Computed values

cubic STe7Zn8 [F-43m, #216] / HSE06 with spin-orbit coupling where it matters, at 300 K / HSE06 density-of-states hole mass mdh: 0.74 m_e
orthorhombic S5Sb2Te [Cmcm, #63] / r2SCAN+D4 / cell volume per atom: 30.0 Å^3/atom
Ba24MoTe15O72 [P3m1] / DFT-r2SCAN / magnetization M: 0.00 Bohr magnetons per atom
monoclinic In2Se2Te [Cc, #9], (010) surface plane / r2SCAN+rVV10 / VBM depth below vacuum: 5.09 eV
monoclinic Al15As8Bi8Rh [C2, #5] / r2SCANh / enthalpy of formation: -0.26 eV/atom
CaPb23O24 [Amm2], (010) surface / r2SCAN+rVV10 / E_surf: 0.70 J/m2
TaNbAl6 [P4/mmm] / DFT-r2SCAN / compression modulus: 140 GPa
monoclinic Sr2CoWO6 (strontium cobalt tungstate) [P2_1/c, #14] / r2SCAN+U / modulus of rigidity (G): 65 GPa / Young's modulus E: 170 GPa